DFT results

* Ba₂InSn₈ [P-1], Mössbauer hyperfine parameters of 119Sn: r2SCAN meta-GGA mean isomer shift against CaSnO3 or SnO2 2.41 mm/s
* Na₈ZrP₄ [Fd-3m]: r2SCAN shifted to the HSE06 gap direct absorption at 589 nm 0.00 per μm, efficiency of an ideal solar cell 0.5 μm thick by direct absorption 11.5 %
* TiPd₂In₂ [Pmmn]: r2SCAN meta-GGA states at the Fermi level per eV per atom of its element (Ti 3d) 1.24, states at the Fermi level per eV per atom of its element (Pd 4d) 0.19, states at the Fermi level per eV per atom of its element (In 5s) 0.030, states at the Fermi level per eV per atom of its element (In 5p) 0.28
* HfMoSi [Pnma]: r2SCAN meta-GGA mean Bader charge (Hf) 1.46 e, mean Bader charge (Mo) -0.17 e, mean Bader charge (Si) -1.29 e
* KBeSnCl₅ [C2/c]: r2SCAN+rVV10 energy above hull 65 meV/atom, cohesive energy 3.49 eV/atom, density 2.59 g/cm³, formation energy with spin-orbit coupling -1.632 eV/atom
* SrMgAgGe₂ [I-4m2]: r2SCAN meta-GGA mean Bader charge (Sr) 1.39 e, mean Bader charge (Mg) 1.54 e, mean Bader charge (Ag) -0.52 e, mean Bader charge (Ge) -1.20 e
* Tb₃CuSiS₇ [P6₃]: HSE06 hybrid DFT (remark: 4f levels left out) theoretical least direct gap 2.90 eV
* Ba3Pd2Ga4 [P-6m2]: r2SCAN meta-GGA reflectance (450 nm) 38 %, reflectance (550 nm) 49 %, reflectance (633 nm) 56 %, reflectance (650 nm) 58 %
* C₁₂H₁₁ClN₂O [P2₁]: r2SCAN+rVV10 elastic constant (C11) 17.3 GPa, elastic constant (C12) 6.7 GPa, elastic constant (C13) 14.7 GPa, elastic constant (C22) 13.9 GPa, elastic constant (C23) 7.3 GPa, elastic constant (C33) 23.3 GPa
* β-CsBiS₂ [P2₁/c]: r2SCAN+rVV10 formation energy -0.91 eV/atom
* ScVIr₂Sb₂ [Pmn2₁]: r2SCAN shifted to the HSE06 gap refractive index at long wavelengths 3.99, electronic permittivity 15.9, refractive index at 589 nm 5.54, birefringence at long wavelengths 0.024, birefringence at 589 nm 0.332, onset of direct absorption at 1 per μm 1.77 eV
* CsRb2AgF5 [Immm]: r2SCAN meta-GGA magnetic moment 0.11 μB/atom